DFT results

WN2 (space group P-6m2), temperature: 300 | DFT-r2SCAN | r2SCAN-BTE phonon thermal conductivity at 300 K, maximised over all directions 308.78 W m⁻¹ K⁻¹ | lattice contribution to the thermal conductivity at 300 K (directional average, single isotope per element, r2SCAN + BTE) 475.45 W m⁻¹ K⁻¹ | four-phonon scattering rate of heat-carrying phonons normalized to their total rate at 300 K (Boltzmann equation, r2SCAN functional) 2.0 % | r2SCAN BTE mean free path Λ_50 at 50% thermal conductivity accumulation at 300 K 461.2 nm | lattice thermal conductivity along the a axis at 300 K from the Boltzmann transport equation with r2SCAN 268.40 W m⁻¹ K⁻¹ | lattice contribution to the thermal conductivity along b at 300 K (Boltzmann transport, r2SCAN meta-GGA) 268.40 W m⁻¹ K⁻¹
hexagonal Tl3AsO4 (thallium(I) arsenate) (space group P63), temperature: 300 | DFT-r2SCAN | r2SCAN-BTE phonon thermal conductivity at 300 K, maximised over all directions 0.97 W m⁻¹ K⁻¹ | lattice contribution to the thermal conductivity at 300 K (directional average, single isotope per element, r2SCAN + BTE) 0.62 W m⁻¹ K⁻¹ | four-phonon scattering rate of heat-carrying phonons normalized to their total rate at 300 K (Boltzmann equation, r2SCAN functional) 29.8 % | r2SCAN BTE mean free path Λ_50 at 50% thermal conductivity accumulation at 300 K 12.8 nm | lattice thermal conductivity along the a axis at 300 K from the Boltzmann transport equation with r2SCAN 0.45 W m⁻¹ K⁻¹ | lattice contribution to the thermal conductivity along b at 300 K (Boltzmann transport, r2SCAN meta-GGA) 0.45 W m⁻¹ K⁻¹
trigonal GaGeP (space group P3m1), temperature: 300 | DFT-r2SCAN | r2SCAN-BTE phonon thermal conductivity at 300 K, maximised over all directions 48.14 W m⁻¹ K⁻¹ | lattice contribution to the thermal conductivity at 300 K (directional average, single isotope per element, r2SCAN + BTE) 49.44 W m⁻¹ K⁻¹ | four-phonon scattering rate of heat-carrying phonons normalized to their total rate at 300 K (Boltzmann equation, r2SCAN functional) 8.0 % | r2SCAN BTE mean free path Λ_50 at 50% thermal conductivity accumulation at 300 K 318.7 nm | lattice thermal conductivity along the a axis at 300 K from the Boltzmann transport equation with r2SCAN 48.14 W m⁻¹ K⁻¹ | lattice contribution to the thermal conductivity along b at 300 K (Boltzmann transport, r2SCAN meta-GGA) 48.14 W m⁻¹ K⁻¹
trigonal CdGeTeO6 (space group P312), temperature: 300 | DFT-r2SCAN | r2SCAN-BTE phonon thermal conductivity at 300 K, maximised over all directions 10.82 W m⁻¹ K⁻¹ | lattice contribution to the thermal conductivity at 300 K (directional average, single isotope per element, r2SCAN + BTE) 9.42 W m⁻¹ K⁻¹ | four-phonon scattering rate of heat-carrying phonons normalized to their total rate at 300 K (Boltzmann equation, r2SCAN functional) 7.7 % | r2SCAN BTE mean free path Λ_50 at 50% thermal conductivity accumulation at 300 K 36.8 nm | lattice thermal conductivity along the a axis at 300 K from the Boltzmann transport equation with r2SCAN 10.82 W m⁻¹ K⁻¹ | lattice contribution to the thermal conductivity along b at 300 K (Boltzmann transport, r2SCAN meta-GGA) 10.82 W m⁻¹ K⁻¹
monoclinic TiAlScBeO6 (space group P21/c) | DFT-r2SCAN | r2SCAN-BTE phonon thermal conductivity at 300 K, maximised over all directions 8.64 W m⁻¹ K⁻¹
calcite-type aluminum orthoborate, temperature: 300 | DFT-r2SCAN | r2SCAN-BTE phonon thermal conductivity at 300 K, maximised over all directions 45.23 W m⁻¹ K⁻¹ | lattice contribution to the thermal conductivity at 300 K (directional average, single isotope per element, r2SCAN + BTE) 44.99 W m⁻¹ K⁻¹ | four-phonon scattering rate of heat-carrying phonons normalized to their total rate at 300 K (Boltzmann equation, r2SCAN functional) 3.3 % | r2SCAN BTE mean free path Λ_50 at 50% thermal conductivity accumulation at 300 K 36.5 nm | lattice thermal conductivity along the a axis at 300 K from the Boltzmann transport equation with r2SCAN 45.23 W m⁻¹ K⁻¹ | lattice contribution to the thermal conductivity along b at 300 K (Boltzmann transport, r2SCAN meta-GGA) 45.23 W m⁻¹ K⁻¹
rhombohedral ScSbTe3 (space group R3m), temperature: 300 | r²SCAN+rVV10 | r2SCAN-BTE phonon thermal conductivity at 300 K, maximised over all directions 3.58 W m⁻¹ K⁻¹ | lattice contribution to the thermal conductivity at 300 K (directional average, single isotope per element, r2SCAN + BTE) 2.83 W m⁻¹ K⁻¹ | four-phonon scattering rate of heat-carrying phonons normalized to their total rate at 300 K (Boltzmann equation, r2SCAN functional) 7.9 % | r2SCAN BTE mean free path Λ_50 at 50% thermal conductivity accumulation at 300 K 28.9 nm | lattice thermal conductivity along the a axis at 300 K from the Boltzmann transport equation with r2SCAN 3.58 W m⁻¹ K⁻¹ | lattice contribution to the thermal conductivity along b at 300 K (Boltzmann transport, r2SCAN meta-GGA) 3.58 W m⁻¹ K⁻¹
triclinic TaAgCs2Te4 (space group P-1), temperature: 300 | r²SCAN+rVV10 | r2SCAN-BTE phonon thermal conductivity at 300 K, maximised over all directions 0.30 W m⁻¹ K⁻¹ | lattice contribution to the thermal conductivity at 300 K (directional average, single isotope per element, r2SCAN + BTE) 0.28 W m⁻¹ K⁻¹ | four-phonon scattering rate of heat-carrying phonons normalized to their total rate at 300 K (Boltzmann equation, r2SCAN functional) 17.1 % | r2SCAN BTE mean free path Λ_50 at 50% thermal conductivity accumulation at 300 K 10.7 nm | lattice thermal conductivity along the a axis at 300 K from the Boltzmann transport equation with r2SCAN 0.28 W m⁻¹ K⁻¹ | lattice contribution to the thermal conductivity along b at 300 K (Boltzmann transport, r2SCAN meta-GGA) 0.28 W m⁻¹ K⁻¹
trigonal W2Hf2Ba5O15 (space group P-3m1), temperature: 300 | DFT-r2SCAN | r2SCAN-BTE phonon thermal conductivity at 300 K, maximised over all directions 4.07 W m⁻¹ K⁻¹ | lattice contribution to the thermal conductivity at 300 K (directional average, single isotope per element, r2SCAN + BTE) 3.47 W m⁻¹ K⁻¹ | four-phonon scattering rate of heat-carrying phonons normalized to their total rate at 300 K (Boltzmann equation, r2SCAN functional) 9.0 % | r2SCAN BTE mean free path Λ_50 at 50% thermal conductivity accumulation at 300 K 13.4 nm | lattice thermal conductivity along the a axis at 300 K from the Boltzmann transport equation with r2SCAN 4.07 W m⁻¹ K⁻¹ | lattice contribution to the thermal conductivity along b at 300 K (Boltzmann transport, r2SCAN meta-GGA) 4.07 W m⁻¹ K⁻¹
BaThTe3 (space group Pnma), temperature: 300 | DFT-r2SCAN | r2SCAN-BTE phonon thermal conductivity at 300 K, maximised over all directions 1.37 W m⁻¹ K⁻¹ | lattice contribution to the thermal conductivity at 300 K (directional average, single isotope per element, r2SCAN + BTE) 0.78 W m⁻¹ K⁻¹ | four-phonon scattering rate of heat-carrying phonons normalized to their total rate at 300 K (Boltzmann equation, r2SCAN functional) 9.0 % | r2SCAN BTE mean free path Λ_50 at 50% thermal conductivity accumulation at 300 K 8.9 nm | lattice thermal conductivity along the a axis at 300 K from the Boltzmann transport equation with r2SCAN 0.50 W m⁻¹ K⁻¹ | lattice contribution to the thermal conductivity along b at 300 K (Boltzmann transport, r2SCAN meta-GGA) 1.37 W m⁻¹ K⁻¹
MgAl2O4 spinel (space group Fd-3m), temperature: 300 | DFT-r2SCAN | r2SCAN-BTE phonon thermal conductivity at 300 K, maximised over all directions 35.79 W m⁻¹ K⁻¹ | lattice contribution to the thermal conductivity at 300 K (directional average, single isotope per element, r2SCAN + BTE) 36.23 W m⁻¹ K⁻¹ | four-phonon scattering rate of heat-carrying phonons normalized to their total rate at 300 K (Boltzmann equation, r2SCAN functional) 2.7 % | r2SCAN BTE mean free path Λ_50 at 50% thermal conductivity accumulation at 300 K 87.2 nm | lattice thermal conductivity along the a axis at 300 K from the Boltzmann transport equation with r2SCAN 35.79 W m⁻¹ K⁻¹ | lattice contribution to the thermal conductivity along b at 300 K (Boltzmann transport, r2SCAN meta-GGA) 35.79 W m⁻¹ K⁻¹; vs experiment: thermal conductivity = 15 W/(m K) (ceramic)
monoclinic YAsO4 (yttrium arsenate) (space group P21/c) | DFT-r2SCAN | r2SCAN-BTE phonon thermal conductivity at 300 K, maximised over all directions 3.32 W m⁻¹ K⁻¹ | r2SCAN lattice thermal conductivity to linear CTE ratio κ_L/α at 300 K 0.46 MW/m